Calculated properties

According to r2SCAN on HSE06 geometries, Ga on In's site next to Mo on In's site in bixbyite In2O3 in Ia-3 (charge +1, spin 1, on the In site with 6 O at a mean 2.18 Å and the In site with 6 O at a mean 2.19 Å, about C1 symmetry, nucleus: In with 6 O at 2.11 to 2.28 Å, 3.38 Å from the atom with the most spin) has a ¹¹⁵In nuclear quadrupole coupling constant of -88.3 MHz and a net spin within the atom's Voronoi cell of 0.007 electrons.